DFT results

According to r²SCAN on HSE06 geometries, Mg at the Al position next to Ge at the Al position (Mg_Al–Ge_Al) in aluminium nitride (defect charge -1, electron spin 1/2, point symmetry ~C1) (remark: this charge is never the stable one) has a sum of Al atomic spin populations of 0.17 electrons, a sum of Ge atomic spin populations of 0.28 electrons, a sum of Mg atomic spin populations of 0.00 electrons and a sum of N atomic spin populations of 0.55 electrons.
According to HSE06, Ga on Al's site next to Y on Al's site in α-Al2O3 in R-3c (charge +1, spin 1/2, about C1 symmetry) has a sum of Al atomic spin populations of -0.02 electrons, a sum of Ga atomic spin populations of 0.00 electrons, a sum of O atomic spin populations of 1.02 electrons and a sum of Y atomic spin populations of 0.01 electrons.